Simulation summary

The point defect H_O (next to 4 Y) in pyrochlore Y₂Mo₂O₇ (1 in 28) was studied in r2SCAN, where its unit-cell edge length a equals 10.26 Å, its doped-site bond distance d_avg, averaged over the 4 nearest neighbours equals 2.271 Å and its relative variation of the volume per atom equals -0.169 %. Within PET-OMAD-S (machine-learned potential), Pd4Au4Bi (space group I4/mmm) is found to have a bulk modulus K of 158 GPa.